Computed values

At the HSE06 level, the (100) surface of IrPt4Pd3 (space group I4/mmm) (5.8 Å film) shows a workfunction of 5.4 eV.